## W (110), bare, reaction Mo(NMe2)4 → Mo(NMe2)3* + NMe2* (Mo(NMe2)4 = tetrakis(dimethylamido)molybdenum) at a full inhibitor layer of bis(dimethylamino)dimethylsilane (bound by SiMe2(NMe2)2 → SiC4H12N* + C2H6N*; 1.3 per nm²), 1.48 nm² of surface per supercell
r2SCAN+rVV10 results
remark: the inhibitors move aside, over an unknown barrier
reacting Mo-N distance at the transition state: 2.58 Å
reacting N-W distance at the transition state: 2.56 Å

## a-Si3N4 surface bearing 4.3 NH2 groups and 4.3 NH groups per nm², reaction Mo(CO)6 → Mo(CO)5* + CO at a full inhibitor layer of CF3COOH (bound by CF3COOH + NH2* → C2O2F3* + NH3; 3.4 per nm²), less one molecule per cell,, 1.16 nm² of surface per supercell
r2SCAN+rVV10 results
remark: one patch of a glass that a learned potential made; the slab has a lower form
reacting Mo-N distance at the transition state: 2.97 Å
reacting Mo-C distance at the transition state: 2.93 Å

## Mo (110), bare, reaction Mo(NtBu)2(NMe2)2 → Mo(NtBu)(NMe2)2* + NtBu* (Mo(NtBu)2(NMe2)2 = bis(tert-butylimido)bis(dimethylamido)molybdenum) at a full inhibitor layer of aniline (bound by aniline → C6H6N* + ½ H2; 2.6 per nm²), less one molecule per cell,, 1.54 nm² of surface per supercell
r2SCAN+rVV10 results
reacting Mo-N distance at the transition state (shorter of two): 1.85 Å
reacting Mo-N distance at the transition state (longer of two): 2.77 Å
reacting Mo-Mo distance at the transition state: 2.84 Å